Simulation summary

Compound, Space group, Case, observed, Functional, Result
HfN3TaTi, No. 156, -, -, GGA-PBE, crystal density 11.58 g/cc; average distance from each atom to its closest neighbor 2.191 Å; a-axis lattice constant 3.125 Å; length of lattice vector c 7.619 Å; mean bond length between the Ta site and its 6 nearest neighbours 2.209 Å
B20 CoSi, No. 198, -2% uniaxial deformation along [001], "unstrained CoSi (cubic, P213): density = 6.65 g/cm³", GGA-PBEsol, crystal density 6.849 g/cc; average distance from each atom to its closest neighbor 2.288 Å; shortest Si–neighbor distance in the first coordination shell 2.288 Å; longest Si–X distance (X = first-shell neighbor) 2.736 Å; average lateral strain 0.586 %